Calculated properties

We ran AM05 on BaMn2As2O (space group P4/mmm) and found that its net moment is 1.1 μB per atom. We ran r2SCAN on Rh₃Cd (space group P6₃/mmc) and found that its energy of formation is 0.0 eV per atom. We ran r2SCAN on Cs₃RbO₄ (space group C2) and found that its volume is 25 Å³ per atom. We ran evGW@r2SCAN on SnSi₅ (space group I4̄m2) and found that its calculated band gap is 0.9 eV. We ran HSE06 on In₂Ga₂SbAs₃ (space group R3m) (remark: doubtful: it includes the strain energy of another functional's geometry) and found that its energy of formation is -0.3 eV per atom. When Nb₂ReZn (space group P4/mmm) is calculated with HSE06, the calculated band gap is 0.0 eV. We ran LDA on MgHgS₂ (space group R3̄m) (remark: without LO-TO splitting) and found that its top optical phonon is 390 cm⁻¹. We ran HSE06 on Ga2Al3O8 (space group C2/m) (-2% biaxial strain in the (010) plane) and found that its volume is 9 Å³ per atom.